First-principles data

PBEsol run on TiVAl₂, slab cut parallel to the (100) plane, ~8 Å thick ({110} of the parent tetragonal lattice), outermost Al replaced by Tl finished: density of states within about 0.2 eV of the Fermi energy = 0.888 states/eV per atom
r2SCAN run on MnFe₂Ni₂(110) (P4/mmm), 3.5 Å thick film finished: density of states within about 0.2 eV of the Fermi energy = 0.804 states/eV per atom, spin polarisation of the electronic states near the Fermi level = -62.27 %, maximum local spin moment = 4.137 Bohr magnetons
HSE06 run on Sc₃Ru₂NiSn₃(101̄0) (P6̄2m), 19.2 Å thick film finished: density of states within about 0.2 eV of the Fermi energy = 0.595 states/eV per atom
r2SCAN run on Sc3Zn7Ga2 (C2/m), (100) surface, 12.7 Å film finished: density of states within about 0.2 eV of the Fermi energy = 0.630 states/eV per atom
r2SCAN run on CaAg₂Ga(112̄0) (R3̄m), 11.3 Å thick film finished: density of states within about 0.2 eV of the Fermi energy = 0.561 states/eV per atom
r2SCAN run on Fe2Co3Pd3 (P3m1), (11-20) surface, 6.6 Å film finished: density of states within about 0.2 eV of the Fermi energy = 0.618 states/eV per atom, spin polarisation of the electronic states near the Fermi level = -49.00 %, maximum local spin moment = 3.341 Bohr magnetons
LDA run on Sc₆ZnTe₂(101̄0) (P6̄2m), 13.3 Å thick film finished: density of states within about 0.2 eV of the Fermi energy = 1.405 states/eV per atom
r2SCAN run on PtPdIn (C2/m), (010) surface, 8.2 Å film finished: density of states within about 0.2 eV of the Fermi energy = 0.428 states/eV per atom
v2-sregTM run on Zr₄Ag₃ (I4/mmm) finished: density of states within about 0.2 eV of the Fermi energy = 0.583 states/eV per atom
vdW-DF-C09 run on MoMn₂Al(110) (P4/mmm), 8.3 Å thick film finished: density of states within about 0.2 eV of the Fermi energy = 0.844 states/eV per atom, spin polarisation of the electronic states near the Fermi level = -33.16 %, maximum local spin moment = 1.911 Bohr magnetons
HSE06 run on Zr3As2, (001) film, about 10 Å thick, with Ti for the outermost Zr finished: density of states within about 0.2 eV of the Fermi energy = 0.415 states/eV per atom, spin polarisation of the electronic states near the Fermi level = -7.84 %, maximum local spin moment = 0.955 Bohr magnetons
r2SCAN+D3(BJ) run on AgOF (C2/m), (010) surface, 7.2 Å film (remark: doubtful: the cell's symmetry or starting geometry may have kept it from a lower structure) finished: density of states within about 0.2 eV of the Fermi energy = 0.697 states/eV per atom